When tetragonal LiBiHf$_{2}$O$_{6}$ [#123] is calculated with DFT-PBE, the lowest optical phonon at the zone centre (negative if imaginary) is -233.3 cm⁻¹.

We ran PET-MAD-S 1.6+D3(BJ) (machine-learned potential) on trigonal Cs$_{4}$BiTaH$_{12}$ [#164] and found that its bulk modulus is 15 GPa.